First-principles data

Within LDA (VWN), CuAl2 (space group Cmcm) is found to have a density of states within about 0.2 eV of the Fermi level of 0.336 states/eV per atom.

MnRu2Bi (space group Fm-3m) (constrained to the MnRu2Sb lattice) was studied in HSE, where its computed band gap equals 0.00 eV.

CdBe3S2Te2 (space group Pm) was studied in B1WC, where its computed band gap equals 2.33 eV.

Mg2ScAl3O8 (space group Cm) was studied in HSE, where its formation energy equals -3.06 eV per atom.

Within HSE, Zn3Cd2In2S8 (space group F222) ((001) plane strained biaxially by -3.6%) is found to have a lattice constant a of 10.63 Å, a lattice constant b of 10.79 Å, a lattice constant c of 11.86 Å, a density of 4.430 g/cm³, a mean distance to the nearest neighbour of 2.360 Å and a shortest distance from Zn to its first shell of neighbours of 2.293 Å.

Pb3SnSTe3 (space group R3m) (-2% uniaxial strain along [0001]) was studied in HSE (remark: without LO-TO splitting), where its highest zone-center phonon equals 184 cm⁻¹.

Within evGW@r2SCAN, Rb3BAs2 (space group C2/c) is found to have a computed smallest direct gap of 3.275 eV.

Al2SeSTe (space group Cc) was studied in GGA-PBEsol, where its lowest optical phonon at the zone centre (negative if imaginary) equals 49.29 cm⁻¹, its mean electronic relative permittivity equals 6.155 and its long-wavelength refractive index (mean over directions) equals 2.481.

Ba2La4S5O3 (space group Cm) was studied in MACE-MPA-0+D3(BJ) (machine-learned potential), where its volume equals 26.6 Å³ per atom.

Mg3AuN (space group Pm-3m) was studied in HSE, where its density of states within about 0.2 eV of the Fermi level equals 0.246 states/eV per atom, its shear modulus (Hill average) equals 52.82 GPa, its Young's modulus (Hill average) equals 132.5 GPa, its elastic constant C11 equals 152.7 GPa, its elastic constant C12 equals 58.22 GPa and its elastic constant C44 equals 56.91 GPa.

PtCo2NiGe2 (space group Pmm2) was studied in GGA-PBEsol, where its volume equals 12.7 Å³ per atom.

As4Se3O4 (space group Amm2) was studied in GGA-PBEsol, where its density of states within about 0.4 eV of the Fermi level equals 0.100 states/eV per atom.

Within MACE-MPA-0 (machine-learned potential), Sc6NiRu2Ir3 (space group C2/m) is found to have a volume of 16.5 Å³ per atom.

molybdenum triboride (space group C2/m) was studied in LDA, where its computed band gap equals 0.00 eV.

VMoSi4C6 (space group P3m1) was studied in PET-OMat-S (machine-learned potential), where its shear modulus (Hill average) equals 103.8 GPa, its Young's modulus (Hill average) equals 265.9 GPa, its elastic constant C11 equals 367.2 GPa, its elastic constant C12 equals 121.7 GPa, its elastic constant C13 equals 103.5 GPa and its elastic constant C33 equals 422.3 GPa.

Within GGA-PBEsol, In2AlGaN3Sb (space group Pm) is found to have a volume of 16.7 Å³ per atom.

Within PBE0, LiHTe (space group Ama2) is found to have a volume of 23.4 Å³ per atom.

Na3LiCl3Br (space group P4/mmm) was studied in BEEF-vdW, where its bulk modulus equals 25 GPa.

Within LDA, Ge2Y2S5 (space group P-3m1) (remark: without LO-TO splitting) is found to have a highest zone-center phonon of 315 cm⁻¹.

Within LDA, Cd3Mg2Se5 (space group R3m) (shear strain of +2.4% between the [1-100] and [11-20] directions) is found to have a computed band gap of 0.73 eV.

lanthanum orthovanadate (space group I41/a) was studied in HSE, where its computed smallest direct gap equals 4.915 eV.

Within SG4, BaGa4Si3 (space group P4/mmm) is found to have a volume of 19.7 Å³ per atom.

Ta6Mn4CoPd (space group I4/mmm) was studied in GGA-PBEsol, where its density of states within about 0.4 eV of the Fermi level equals 0.738 states/eV per atom, its spin polarisation near the Fermi level equals 1.46 %, its shear modulus (Hill average) equals 68.50 GPa, its Young's modulus (Hill average) equals 187.9 GPa, its elastic constant C11 equals 315.4 GPa and its elastic constant C12 equals 190.9 GPa.

MgAu3In2 (space group P-3m1) was studied in rMS-RPBEl, where its density of states within about 0.2 eV of the Fermi level equals 0.298 states/eV per atom.

Ca2IrCuC (space group P4/mmm) was studied in HSE, where its elastic constant C33 equals 441.5 GPa, its elastic constant C44 equals 21.51 GPa, its Poisson's ratio (Hill average) equals 0.267, its longitudinal speed of sound in a polycrystal equals 4.857 km/s, its transverse speed of sound in a polycrystal equals 2.739 km/s and its elastic Debye temperature equals 334.6 K.

AgCaScF6 (space group P3) was studied in GGA-PBEsol, where its formation energy equals -3.23 eV per atom.

Ba4ZnAl (space group P4/mmm) was studied in PET-OMat-S (machine-learned potential), where its formation energy equals -0.12 eV per atom.

Within PBEsol+D3(BJ), bismuth selenide chloride (space group P63mc) is found to have a volume of 27.2 Å³ per atom.

cubic MnZrF6 (space group Fm-3m) was studied in r²SCAN (remark: without LO-TO splitting), where its highest zone-center phonon equals 640 cm⁻¹.

Within HSE, BaAuMg2Si (space group I4mm) (constrained to the BaAuIn2Si lattice) is found to have a density of states within about 0.2 eV of the Fermi level of 0.358 states/eV per atom.

Zn2HfO4 (space group C2/m) was studied in MACE-MPA-0 (machine-learned potential), where its volume equals 13.2 Å³ per atom.

Ba3InO (space group Pm-3m) was studied in rev-vdW-DF2, where its density of states within about 0.2 eV of the Fermi level equals 0.982 states/eV per atom.